Calculated properties

ωB97M-V/C-PCM//B3LYP-D4 gives Si–Si bond cleavage by water in the Si cluster model Si(SiH₃)F₂-SiH₃ in the aqueous phase (6 further explicit waters, in pure water, associative path) (remark: this method missed its lab check; in ωB97M-V/SMD it lies below a neighboring minimum, so is no barrier from that side) a relative free energy of TS3 (2 H transfers, 25 °C, isolated reactants = 0) of 71.2 kJ mol⁻¹.
ωB97M-V/C-PCM//B3LYP-D4 predicts that HF + H₃O⁺ etching of the B–N bond of B(NH₂)(OH)–NHB(NH₂)₂ in water, a cluster representation of boron nitride (3 further explicit waters, etchant at 1 mol/L, its parts already together, associative path) (remark: this method missed its lab check; no saddle was found, so a constrained structure stands in for it) has a free energy of the third transition state (B-N bond breaking) with respect to the isolated reactants at 25 °C of -31.2 kJ mol⁻¹.
r2SCAN-D4/SMD//B3LYP-D4 gives cleavage of the Si-N bond of SiF₂-NH in ring SiF₂NH(SiH₂NH)₃, a cluster model of silicon nitride, by HF plus H₃O⁺ in water (3 further explicit waters, etchant at 1 mol/L, its parts already together, associative path) (remark: this method missed its lab check; no saddle was found, so a constrained structure stands in for it) a free energy of the third transition state (Si-N bond breaking) with respect to the isolated reactants at 25 °C of 1.0 kJ mol⁻¹.
ωB97M-V/C-PCM//B3LYP-D4 predicts that the scission of the Si-N bond of Si(OH)₃-NHSiH₃ (a Si3N4 model cluster) by OH⁻ in aqueous solution (2 further explicit waters, etchant at 1 mol/L, associative path) (remark: this method missed its lab check; in ωB97M-V/SMD it lies below a neighboring minimum, so is no barrier from that side) has a G_rel of the 3rd TS (Si–N bond scission with H transfer, T = 25 °C, zero at isolated reactants) of 21.7 kJ mol⁻¹.
PBE0-D3(BJ)/SMD//B3LYP-D4 predicts that Si–H bond cleavage in the silicon cluster model Si(SiH₃)₂(OH)-H by OH⁻ in aqueous solution (3 further explicit waters, etchant at 1 mol/L, associative path) (remark: this method missed its lab check; in ωB97M-V/SMD it lies below a neighboring minimum, so is no barrier from that side) has a Gibbs free energy change at 25 °C from the isolated reactants to the third transition state (transfer of hydrogen) of 21.5 kJ mol⁻¹.
r2SCAN-D4/SMD//B3LYP-D4 predicts that the Si(OH)₂F-NHSiH₃ + N(CH₃)₄⁺/OH⁻ reaction in water (Si–N cleavage, silicon nitride cluster model) (3 further explicit waters, etchant at 1 mol/L, its parts already together, associative path) (remark: this method missed its lab check; in ωB97M-V/SMD it lies below a neighboring minimum, so is no barrier from that side) has a Gibbs free energy change at 25 °C from the isolated reactants to the third transition state (transfer of hydrogen) of -7.3 kJ mol⁻¹.
DLPNO-CCSD(T)/CBS//B3LYP-D4 plus ωB97M-V/SMD solvation predicts that the aqueous cleavage of the Si-N bond of SiF2-NH in the ring SiF2NH(SiH2NH) (a cluster model of silicon nitride) by F⁻ (3 further explicit waters, etchant at 1 mol/L, associative path) (remark: this method missed its lab check; no saddle was found, so a constrained structure stands in for it) has a free energy of the third transition state (Si-N bond breaking) with respect to the isolated reactants at 25 °C of 3.0 kJ mol⁻¹.
ωB97M-V/C-PCM//B3LYP-D4 gives Si(NHSiH₃)₃-NH₂ + HO₂⁻ (O-O intact) in aqueous solution, Si-N bond cleavage (silicon nitride cluster model) (3 further explicit waters, etchant at 1 mol/L, associative path) (remark: this method missed its lab check; in ωB97M-V/SMD it lies below a neighboring minimum, so is no barrier from that side) a free energy of the third transition state (Si-N bond breaking) with respect to the isolated reactants at 25 °C of 12.0 kJ mol⁻¹.